DFT results

formula & case & method & remark & oxidation energy of the stoichiometric interface (relative to O2 at 0 K, uncorrected) [eV per O added] \\
\hline
a shorted capacitor of wurtzite Al0.67Sc0.33N (0001) between Pt(111) electrodes & 8 cation planes thick, ordered alloy with zigzag chains of the rarer cation, fcc Pt strained to fit the film, single domain, with 1/3 O added for each outermost cation at its top interface, polarized away from the top interface & PBEsol on r2SCAN+rVV10 geometries & not checked against measurements; an interface reacted; includes any change in the interface's reconstruction & -3.01 \\
shorted metal-ferroelectric-metal structure of Pca2_1 ZrO2(001) with W(110) as top and bottom electrodes & 8 cation planes thick, bcc W strained to fit the film, abrupt single-domain model, polarization counted from cubic fluorite, with 1/2 O added for each outermost cation at its top interface, polarized toward the top interface & PBEsol with a finer k-mesh on r2SCAN+rVV10 geometries & not checked against measurements; includes any change in the interface's reconstruction & -4.01 \\
a shorted capacitor of polar (Pca21) Hf0.5Zr0.5O2 (001) between Ta-ended TaN(111) electrodes & 8 cation planes thick, ordered alloy, rock-salt TaN strained to fit the film, abrupt single-domain model, polarization counted from cubic fluorite, with 1/2 O added for each outermost cation at its top interface, polarized away from the top interface & r2SCAN+rVV10 & not checked against measurements; an electrode reconstructed; an electrode reconstructed in the reference capacitor; includes any change in the interface's reconstruction & -5.47 \\